With LDA on PBEsol geometries, we obtain for randomly distributed Si_Co substitutional defects in dicobalt silicide in Pnma (6.2 per 100 lattice sites, or 9% of the Co sites, begun with parallel moments) (remark: any ferromagnetism of this host is weak, and may not be real) an electronic density of states at the Fermi energy, N(E_F) of 0.87 states/(eV atom).
Calculations on a free-standing 1.6 nm thick (110) film of Ta2Si in I4/mcm (15 atomic layers, both faces Ta-terminated and cut 0.75 Å above the next Si layer) with RPBE on rescaled r²SCAN geometries yield an electronic density of states at the Fermi energy, N(E_F) of 0.753 states/(eV atom).
With r²SCAN on PBEsol geometries, we obtain for randomly distributed Ru_W substitutional defects in tungsten in Im3̄m (3.0 per 100 lattice sites) an electronic density of states at the Fermi energy, N(E_F) of 0.52 states/(eV atom).
Calculations on a free-standing [010] NW (diameter 0.87 nm) of palladium monosilicide in Pnma (14 atoms per repeat, as Pd7Si7) with r2SCAN meta-GGA yield an electronic density of states at the Fermi energy, N(E_F) of 0.483 states/(eV atom).
Calculations on a freestanding 2.2 nm thick membrane with (111) surface orientation, made of nickel in Fm3̄m (11 atomic layers) with GGA-PBEsol yield an electronic density of states at the Fermi energy, N(E_F) of 1.71 states/(eV atom).
Calculations on a free-standing [101̄0] NW (diameter 0.44 nm) of Al₃Pd₂ in P3̄m1 (7 atoms per repeat, as Al4Pd3) with r2SCAN meta-GGA (remark: partly reconstructed from the ideal cut; magnetic here, unlike the bulk, perhaps spuriously; another spin state competes) yield an electronic density of states at the Fermi energy, N(E_F) of 0.313 states/(eV atom).
With r2SCAN meta-GGA, we obtain for a freestanding 2.97 nm thick membrane with (110) surface orientation, made of purple plague in Fm3̄m (14 atomic layers) an electronic density of states at the Fermi energy, N(E_F) of 0.326 states/(eV atom).
Calculations on a freestanding 1.16 nm thick membrane with (010) surface orientation, made of AlCu₃ in Pmmn (with the a axis shorter than b, 9 atomic layers, both faces Al/Cu-terminated) with r2SCAN meta-GGA yield an electronic density of states at the Fermi energy, N(E_F) of 0.267 states/(eV atom).
Calculations on a free-standing 1.14 nm diameter [110] nanowire of TiAl in P4/mmm (indices of the four-atom cell, 18 atoms per repeat, as Al9Ti9) with RPBE on rescaled r²SCAN geometries yield an electronic density of states at the Fermi energy, N(E_F) of 0.703 states/(eV atom).
Calculations on randomly distributed S_Al substitutional defects in aluminum in Fm3̄m (5.8 per 100 lattice sites) with GGA-PBEsol (remark: many defects may have changed form on relaxing) yield an electronic density of states at the Fermi energy, N(E_F) of 0.40 states/(eV atom).
With GGA-PBEsol, we obtain for randomly distributed Co_Si substitutional defects in cobalt disilicide in Fm3̄m (2.9 per 100 lattice sites, or 4% of the Si sites, begun with parallel moments) an electronic density of states at the Fermi energy, N(E_F) of 0.40 states/(eV atom).
With RPBE on rescaled r²SCAN geometries, we obtain for a free-standing [0001] NW (diameter 0.82 nm) of IrAl₃ in P6₃/mmc (27 atoms per repeat, as Al20Ir7) (remark: partly reconstructed from the ideal cut) an electronic density of states at the Fermi energy, N(E_F) of 0.313 states/(eV atom).
Calculations on non-crystalline Rh₃₅Ti₆₅ (melt-quenched) with LDA on PBEsol geometries (remark: a learned potential made the glass) yield a D(E_F) of 1.1 states/(eV atom).
Calculations on a free-standing 0.81 nm diameter [2-1-10] nanowire of Ta2N in P-3m1 (12 atoms per repeat, as Ta8N4) with r2SCAN meta-GGA (remark: magnetic here, unlike the bulk, perhaps spuriously) yield an electronic density of states at the Fermi energy, N(E_F) of 0.550 states/(eV atom).
Calculations on a freestanding 0.47 nm thick membrane with (112) surface orientation, made of HfAl₃ in I4/mmm (D022 structure, 2 atomic layers) with r2SCAN meta-GGA yield an electronic density of states at the Fermi energy, N(E_F) of 0.241 states/(eV atom).
Calculations on non-crystalline Ru₆₅Ta₃₅ (melt-quenched) with GGA-PBEsol (remark: a learned potential made the glass) yield a D(E_F) of 0.83 states/(eV atom).
With RPBE on rescaled r²SCAN geometries, we obtain for a free-standing 0.79 nm diameter [110] nanowire of OsSi in Pm-3m (16 atoms per repeat, as Os8Si8) an electronic density of states at the Fermi energy, N(E_F) of 0.766 states/(eV atom).
With r²SCAN on PBEsol geometries, we obtain for randomly distributed Zr_Rh substitutional defects in rhodium in Fm3̄m (5.8 per 100 lattice sites) an electronic density of states at the Fermi energy, N(E_F) of 1.1 states/(eV atom).
With PBEsol on rescaled r²SCAN geometries, we obtain for a free-standing [100] NW (diameter 0.76 nm) of AlSc in Pm3̄m (8 atoms per repeat, as Al4Sc4) an electronic density of states at the Fermi energy, N(E_F) of 0.856 states/(eV atom).
Calculations on a freestanding 1.13 nm thick membrane with (110) surface orientation, made of zirconium nitride in Fm3̄m (7 atomic layers) with PBEsol on rescaled r²SCAN geometries yield an electronic density of states at the Fermi energy, N(E_F) of 0.449 states/(eV atom).
Calculations on a freestanding 1.83 nm thick membrane with (100) surface orientation, made of ScAl₂ in Fd3̄m (19 atomic layers, both faces Al-terminated) with PBEsol on rescaled r²SCAN geometries yield an electronic density of states at the Fermi energy, N(E_F) of 0.590 states/(eV atom).
Calculations on randomly distributed Ti_Si substitutional defects in titanium monosilicide in Pnma (3.1 per 100 lattice sites, or 6% of the Si sites, begun with parallel moments) with GGA-PBEsol (remark: relaxed without spin) yield an electronic density of states at the Fermi energy, N(E_F) of 0.53 states/(eV atom).
Calculations on non-crystalline Zr₃Al (melt-quenched) with GGA-PBEsol (remark: a learned potential made the glass) yield a D(E_F) of 1.0 states/(eV atom) and an energy above the Pm-3m crystal of 0.187 eV/atom.
Calculations on randomly distributed Si_Al substitutional defects in copper dialuminide in I4/mcm (11.9 per 100 lattice sites, or 18% of the Al sites) with r²SCAN on PBEsol geometries yield an electronic density of states at the Fermi energy, N(E_F) of 0.27 states/(eV atom).
Calculations on a free-standing 0.65 nm thick (0001) film of Os in P63/mmc (3 atomic layers, with 7.7 O atoms/nm² adsorbed in an ordered layer on the top face) with RPBE on rescaled r²SCAN geometries yield a N(E_F) per atom of the conductor of 0.840 states/(eV atom).
Calculations on a freestanding 1.13 nm thick membrane with (112̄0) surface orientation, made of molybdenum phosphide in P6̄m2 (7 atomic layers, with 5.6 F atoms/nm² adsorbed in an ordered layer on the top face) with PBEsol on rescaled r²SCAN geometries (remark: functionals differ widely on its moments) yield a N(E_F) per atom of the conductor of 0.680 states/(eV atom).
Calculations on amorphous W30Si45N25 (melt-quenched) with GGA-PBEsol (remark: not fully relaxed; a learned potential made the glass) yield a D(E_F) of 0.33 states/(eV atom).
Calculations on non-crystalline W₇₂Si₁₈C₁₀ (melt-quenched) with GGA-PBEsol (remark: a learned potential made the glass) yield a D(E_F) of 0.55 states/(eV atom).
With RPBE on rescaled r²SCAN geometries, we obtain for a free-standing 1.82 nm thick (110) film of TiSi2 in Cmcm (32 atomic layers, both faces Si-terminated and cut 0.40 Å above the next Si layer) an electronic density of states at the Fermi energy, N(E_F) of 0.340 states/(eV atom).
With r²SCAN on PBEsol geometries, we obtain for randomly distributed Zr_Cu substitutional defects in copper in Fm3̄m (5.8 per 100 lattice sites) an electronic density of states at the Fermi energy, N(E_F) of 0.36 states/(eV atom).
With r2SCAN meta-GGA, we obtain for a freestanding 1.06 nm thick membrane with (100) surface orientation, made of titanium nitride in Fm3̄m (5 atomic layers, with 5.6 O atoms/nm² adsorbed in an ordered layer on the top face) (remark: partly reconstructed from the ideal cut) a N(E_F) per atom of the conductor of 0.377 states/(eV atom).
Calculations on a freestanding 0.57 nm thick membrane with (001) surface orientation, made of tantalum phosphide in I4₁md (4 atomic layers, unlike faces with the top one Ta-terminated, with 9 H atoms/nm² adsorbed in an ordered layer on the top face) with RPBE on rescaled r²SCAN geometries (remark: the relaxation wasn't fully converged; functionals differ widely on its moments; another spin state competes) yield a N(E_F) per atom of the conductor of 0.891 states/(eV atom).